Computed values

compound & space group & method & remark & total magnetic moment per atom [Bohr magnetons per atom] \\
\hline
LiPtSc6I12 & R-3 & r2SCAN+rVV10 & the magnetic order is undecided & 0.1 \\
BaNH & Pnna & HSE & - & 0.0 \\
PtTlSb & F$\bar{4}$3m, no. 216 & r2SCAN+rVV10 & - & 0.0 \\
Ac4Ti3O12 & R-3 & r²SCAN & - & 0.0 \\
Ta$_{2}$Si (ditantalum silicide) & I4/mcm, no. 140 & GGA-PBEsol & - & 0.0 \\
LiZn$_{2}$BO$_{4}$ & I$\bar{4}$2m, no. 121 & r²SCAN & - & 0.0 \\
Nb$_{16}$Co$_{16}$AlGe$_{12}$Si$_{3}$ & I$\bar{4}$3m, no. 217 & r²SCAN & - & 0.0 \\
Cu$_{3}$Ga & Pmmn, no. 59 & r²SCAN & - & 0.0 \\